Simulation summary

compound & space group & case & theory & Bader charge of the Mo atom (defect charge +3) [e] & Bader charge of the Mo atom (defect charge +2) [e] & Bader charge of the Mo atom (defect charge +1) [e] & Bader charge of the Mo atom (defect charge 0) [e] \\
\hline
CdMg3Te4 & P-43m & molybdenum at an interstitial site, chemically ordered alloy & r²SCAN+rVV10 & 0.91 & 0.70 & 0.40 & 0.37 \\